First-principles data

| Formula | Theory | Remark | Rate per path of hopping in the easiest direction (25 °C) [s⁻¹] | Rate per path of hopping in the easiest direction (100 °C) [s⁻¹] | Rate per path of hopping in the easiest direction (250 °C) [s⁻¹] | Rate per path of hopping in the easiest direction (400 °C) [s⁻¹] |
|---|---|---|---|---|---|---|
| individual Cu ad-atom on Cu(111) whose topmost layer has one in four atoms replaced by Zn | transition-state theory on PBEsol with r2SCAN+rVV10's prefactor | not checked against measurements; the added element's arrangement is assumed | 5.2e+08 | 2.7e+09 | 1.8e+10 | 5e+10 |